Compound; Space group; Case; Method; Remark; Eb (isolated defects minus complex) for Sn(In)^{+} + V(In)^{2-} → (Sn(In)–V(In))^{-} [eV]
CuAu-I ordered InGaAs2; P-4m2; Sn on In's site next to a vacancy of In, an ordered alloy; DFT (r2SCAN); "Sn_In–v_In can rearrange into a lower defect; v_In can rearrange into a lower defect"; 0.61